Simulation summary

tetragonal HfZrIr2Co2In2 in P-4m2, #115, under biaxial strain of -2.4% in the (001) plane, other dimensions fixed / r2SCAN (remark: doubtful) / strain energy 24.11 meV atom⁻¹
TiMnFePt in Pmmm, +1.2% uniaxial strain along [001] / PBEsol / lattice constant a 3.381 angstrom / lattice parameter b 3.915 angstrom / length of lattice vector c 4.022 angstrom / crystal density 11.03 g/cm³ / avg. NN distance r_NN 2.587 angstrom / shortest Fe nearest-neighbour distance 2.587 angstrom
trigonal Mg2Al2Se5 in P-3m1, #164 / r²SCAN+D3(BJ) / hole effective mass (harmonic mean over directions) 0.692 m_0
Ta3WFe2 in P4/mmm / MACE-MPA-0 (machine-learned potential) / atomic volume 15.4 Å^3/atom
orthorhombic Cs2AgCl in Cmcm, #63 / r2SCAN (remark: without LO-TO splitting) / top zone-centre optical mode 128 1/cm
NdNiAl2 in Cmcm, +2% uniaxial strain along [001], other dimensions held / r2SCAN (remark: doubtful: the run may have ended in a false, metastable or unconverged electronic or spin state) / density of states within about 0.2 eV of the Fermi energy 1.371 states/eV per atom / spin polarisation near the Fermi level 68.61 % / maximum spin magnetic moment on a single atom 3.131 μB
rhombohedral CdSnO3 in R-3c, #167, under biaxial strain of +2% in the (0001) plane, other dimensions fixed / r2SCAN / absorption edge at α = 10 μm⁻¹ 3.036 eV / reflectance (589 nm) 16.02 % / n at 589 nm 2.316 / optical constant k at λ = 589 nm 0.188 / n at 193 nm 2.160 / optical constant k at λ = 193 nm 0.947
orthorhombic Hf2GaSi2 in Immm, #71 / PET-OMat-S (machine-learned potential) / softest optical mode frequency at q = 0 (negative if unstable) 97.20 1/cm